DFT results

| compound | space group | system | functional | remark | result |
|---|---|---|---|---|---|
| Cr7 W1 | R$\bar{3}$m, rhombohedral | neutral vacant chromium site (VCr) (next to 7 Cr and 1 W), cell size N$_{atoms}$ = 32 | r2SCAN | - | average nearest-neighbor outward relaxation at the defect site -0.022 Å; largest displacement of a host atom 0.095 Å |
| Cu1 Pt1 Ta1 Zn1 | F$\bar{4}$3m, cubic | manganese incorporated on the platinum sublattice (MnPt), 1-in-8 replacement | BEEF-vdW | - | density of electronic states g(E) within roughly 0.4 eV on either side of the Fermi level 0.522 states/eV per atom |
| Nb2 S6 Se4 Sn3 | Cm, monoclinic | - | r2SCAN+D3(BJ) | doubtful: the gap is so narrow that the bands may be crossed or inverted | calculated E$_{g}$ (direct) 0.337 eV |
| SrIrIn6 | Pmma | neutral Ir vacancy, 32-atom cell, from the pure elements | PBEsol | - | formation energy E$_{f}$ 1.1 eV |
| Au3 Se4 Ta1 | P$\bar{4}$3m, cubic | neutral selenium-on-gold antisite defect (SeAu), cell size N$_{atoms}$ = 32 | HSE06 | doubtful | calculated largest energy gap near the Fermi level 0.422 eV; calculated ε(lowest unoccupied) − ε(highest occupied) 0.000 eV |
| Au3Al2 | Pnma | - | HSE06 | - | calculated energy band gap 0.0 eV |
| Ir3 Si1 | I4/mcm, tetragonal | germanium incorporated on the silicon sublattice (GeSi), x_Ge = 25% | LDA (VWN) | - | density of electronic states g(E) within roughly 0.4 eV on either side of the Fermi level 0.619 states/eV per atom |
| Ge1 In1 Te3 | P$\bar{3}$1m, trigonal | two-dimensional crystal, 1 monolayer | LDA | - | calculated E$_{g}$ (direct) 0.894 eV |
| (010) Ni1 V5 surface | Cmmm, orthorhombic | 12.0 Å thin film | v2-sregTM | - | density of electronic states g(E) within roughly 0.2 eV on either side of the Fermi level 1.536 states/eV per atom |
| TaWMo2 | P4/mmm | - | PBEsol | - | θ$_{D}$ from the mean sound velocity 387.3 K |
| (100) Al3 As3 In2 P2 surface | C2, monoclinic | 4.5 Å thin film | TM | - | calculated energy band gap 0.2 eV |
| F7 In3 Se1 | - | neutral vacant fluorine site (VF) (site 1 of 3) in a sheet, cell size N$_{atoms}$ = 33 | LDA | doubtful | total spin magnetic moment of the cell 0.468 μB; largest single-site spin moment (m$_{max}$) 0.059 μB |
| (001) Ba3 Pd4 Zn4 surface | I$\bar{4}$3m, cubic | 7.9 Å thin film | LDA | - | work function φ 4.0 eV |
| TiMnO4 | P21/c | neutral Ti vacancy, 36-atom cell | r2SCAN | - | average nearest-neighbor outward relaxation at the defect site 0.150 Å; largest displacement of a host atom 0.246 Å |
| Al4 S3 Se1 Te2 | Cm, monoclinic | - | B1WC | - | atomic volume 25 Å3/atom |
| Mo2 Nb3 Ta3 W4 | I4/mmm, tetragonal | - | WC | doubtful: it includes the strain energy of another functional's geometry | mixing energy relative to Ta$_{3}$W$_{2}$Mo and Nb$_{3}$W$_{2}$Mo in the P4/mmm structure -0.071 meV atom⁻¹ |
| S3 Se4 Sn4 Te1 | R3m, rhombohedral | neutral tellurium-on-tin antisite defect (TeSn) (next to 3 S and 3 Se), cell size N$_{atoms}$ = 24 | PBEsol | - | density of electronic states g(E) within roughly 0.4 eV on either side of the Fermi level 0.266 states/eV per atom |
| Sc2Ag2C | R-3m | (10-11) surface, 11.2 Å film | PET-OMAD-S (machine-learned potential) | doubtful: the cells may differ in a second way, such as a distortion that only some of them made, so their differences needn't come from the stated change | surface energy 0.9 J/m^2 |
| (001) Br2 Cl4 Cs2 Zr1 surface | C2/m, monoclinic | 12.2 Å thin film | r2SCAN | - | surface energy 0.1 J/m^2 |
| Fe1 Hf2 Se2 Ti1 Zr3 | Cm, monoclinic | - | HSE06 | - | density of electronic states g(E) within roughly 0.4 eV on either side of the Fermi level 0.483 states/eV per atom |
| S2 Se2 Sn1 Zr1 | Pmn2$_{1}$, orthorhombic | - | rVV10 | - | incompressibility 36 GPa |
| MnB | Cmcm | (001) surface, 4.4 Å film | r2SCAN+rVV10 | - | work function φ 4.6 eV |
| Ir7 Ni2 Y3 | C2/m, monoclinic | neutral vacant iridium site (VIr) (7-fold site), cell size N$_{atoms}$ = 36 | r2SCAN | - | average nearest-neighbor outward relaxation at the defect site -0.045 Å; largest displacement of a host atom 0.108 Å |
| Al1 Nb2 Ta1 | P4/mmm, tetragonal | - | PBEsol+DMFT | - | long-time d-shell moment in the paramagnet (maximum over sites) 0.104 μB; maximum instantaneous local moment of a d shell 1.749 μB; quasiparticle mass enhancement 1.085 |